At the transition-state theory on rev-vdW-DF2//r2SCAN+rVV10 level, the reaction APTES → Si(OEt)2(C3H8N)* + OEt* (APTES = (3-aminopropyl)triethoxysilane) on bare Ru(0001) slab (1.01 nm² surface unit cell, gas-phase pressure of 10 Pa) (remark: this method missed its lab check on sticking probabilities; crowded by its periodic images) shows a log10[k(250 °C)/s⁻¹] for the adsorbed precursor state reacting of 10.5. At the transition-state theory on optB88-vdW//r2SCAN+rVV10 level, the reaction HfCp(NMe2)3 → Hf(C5H5)(NMe2)2* + NMe2* (HfCp(NMe2)3 = (cyclopentadienyl)tris(dimethylamido)hafnium) at a full inhibitor layer of pyrrole (bound by pyrrole → C4H4N* + ½ H2; 4.7 per nm²) on bare W(110) (1.48 nm² cell, gas at 10 Pa) (remark: not checked against measurements; a structure isn't fully relaxed; from a constrained structure, not a true saddle; with estimated vibrations) shows a log10[k(250 °C)/s⁻¹] for the adsorbed precursor state reacting of -41.6. According to transition-state theory on optB88-vdW//r2SCAN+rVV10, the reaction [C4H9S]* + Mo(C6H6)2 → [C4H9S]Mo(C6H6)* + C6H6 at a full inhibitor layer of butanethiol (bound by BuSH → C4H9S* + ½ H2; 5.9 per nm²), less one molecule per cell, on bare Mo(110) slab (1.54 nm² surface unit cell, gas-phase pressure of 10 Pa) (remark: not checked against measurements; from a constrained structure, not a true saddle; its electronic state is in doubt; with estimated vibrations) has a log10[k(250 °C)/s⁻¹] for the adsorbed precursor state reacting of -37.4. According to transition-state theory on ωB97M-V//r2SCAN+rVV10, the reaction O-[C4H12NSi]* + AlMe2(OiPr) → O-AlMe(OiPr)* + [C4H12NSi]Me (AlMe2(OiPr) = isopropoxodimethylaluminium) at a full inhibitor layer of bis(dimethylamino)dimethylsilane (bound by SiMe2(NMe2)2 + H* → SiC4H12N* + C2H7N; 1.8 per nm²) on a-Al2O3 with a surface OH coverage of 7.2 per nm² (1.11 nm² surface unit cell, gas-phase pressure of 10 Pa) (remark: not checked against measurements; one patch of a glass that a learned potential made; the slab has a lower form; with estimated vibrations) has a log10[k(250 °C)/s⁻¹] for the adsorbed precursor state reacting of -12.4. At the transition-state theory on HSE06-D3(BJ)//r2SCAN+rVV10 level, the reaction O-H* + Ru(C6H6)(chd) → O-Ru(chd)(C6H6·H)* (Ru(C6H6)(chd) = (benzene)(1,3-cyclohexadiene)ruthenium) on a-Ta2O5 with a surface OH coverage of 4.7 per nm² (1.27 nm² surface unit cell, gas-phase pressure of 10 Pa) (remark: r2SCAN+rVV10 missed its lab check on sticking probabilities; a lower path may exist; one patch of a glass that a learned potential made; the slab has a lower form; with estimated vibrations) shows a log10[k(250 °C)/s⁻¹] for the adsorbed precursor state reacting of -2.4. At the transition-state theory on rev-vdW-DF2//r2SCAN+rVV10 level, the reaction Si-H* + SiCl4 → Si-SiCl3* + HCl on H-terminated Si(100)-(2×1), one H per surface dimer atom (1.18 nm² surface unit cell, gas-phase pressure of 10 Pa) (remark: this method missed its lab check on sticking probabilities; an upper limit; other bonds change too; with estimated vibrations) shows a log10[k(250 °C)/s⁻¹] for the adsorbed precursor state reacting of -5.1. At the transition-state theory on rev-vdW-DF2//r2SCAN+rVV10 level, the reaction O-H* + MoCl5 → O-MoCl4* + HCl at a full inhibitor layer of butylphosphonic acid (bound by BuPO3H2 + OH* → PC4H10O3* + H2O; 1.4 per nm²) on model native oxide of W: a-WO3, 4.1 OH nm⁻² (1.46 nm² surface unit cell, gas-phase pressure of 10 Pa) (remark: not checked against measurements; from a constrained structure, not a true saddle; one patch of a glass that a learned potential made; the products lie above the transition state; with estimated vibrations) shows a log10[k(400 °C)/s⁻¹] for the adsorbed precursor state reacting of 6.2. At the transition-state theory on HSE06-D3(BJ)//r2SCAN+rVV10 level, the reaction O-[C5H13O2Si]* + MoO2Cl2 → O-MoOCl2(O[C5H13O2Si])* at a full inhibitor layer of trimethoxy(propyl)silane (bound by Si(nPr)(OMe)3 + H* → SiC5H13O2* + CH4O; 2.3 per nm²) on hydroxylated m-ZrO2(-111), bridging OH coverage 4.5 nm⁻² (1.33 nm² surface unit cell, gas-phase pressure of 10 Pa) (remark: not checked against measurements; from a constrained structure, not a true saddle; the true top may be higher; with estimated vibrations) shows a log10[k(400 °C)/s⁻¹] for the adsorbed precursor state reacting of 5.1.